PBEsol+D3(BJ) predicts that Mg5Se2Te3 (space group #12) (+3.38% [100]/[010] shear strain) has a computed band gap of 0.7 eV.
PBE+U predicts that Cs2SrV4O12 (space group #123) has a computed band gap of 2.7 eV.
HSEsol gives a 2D form of Sc2SeTe2 an ionization potential of 5.6 eV.
GGA-PBE gives SrCaF4 (space group #166) (+1.5% isotropic strain within the (0001) plane) a volume per atom of 16 Å^3/atom.
GGA-PBE predicts that InSn2N (space group P63/mmc) has a volume per atom of 21 Å^3/atom.
DFT-LDA predicts that strontianite (SrCO3) (space group #62) has a conduction-band effective mass of 1.00 m_e.
PET-OMat-S (machine-learned potential) predicts that SnSiS (space group P4/nmm) (remark: doubtful: it relaxed to a cell whose proportions differ from the given one's by over 8%) has a volume per atom of 22 Å^3/atom.
r2SCAN meta-GGA gives wurtzite InSb (space group #186) (-0.75% [1-100] uniaxial strain) a strain energy per atom of 0.368 meV/atom and a uniaxial normal stress (compression negative) of -0.458 GPa.
GGA-PBEsol predicts that CdSiN2 (space group #160) (+0.5% isotropic strain within the (0001) plane) has a strain along the (0001) plane normal of -0.263 %.
GGA-PBEsol predicts that CoVO4 (space group Cmmm) has a formation enthalpy of -1.8 eV/atom.
PET-OMat-S (machine-learned potential) predicts that 3C-SiC (space group #216) (-2% isotropic strain within the (111) plane) has a strain energy per atom of 15.72 meV/atom and an average of the two in-plane principal stresses (tension taken as positive) of -12.55 GPa.
HSE06@PBE predicts that AsSbSTe2 (space group #160) (1 GPa) (remark: doubtful: the step to a band edge, which was taken from another method's bands, may not hold here) has a computed E_g^dir of 0.323 eV.
PET-OMAD-S (machine-learned potential) predicts that RuTiCN (space group P63mc) (at 4 GPa) has a volume per atom of 10 Å^3/atom.
GGA-PBEsol gives BiAs (space group R3m) a C44 of 25.07 GPa.
HSE06 hybrid DFT predicts that TiGeO4 (space group #47) (+1% [100] uniaxial strain) has a computed E_g^dir of 2.908 eV.
GLLB-SC predicts that Sn2GeSeTe2 (space group P3m1) (+1% biaxial strain in the (0001) plane) has a computed E_g^dir of 0.352 eV.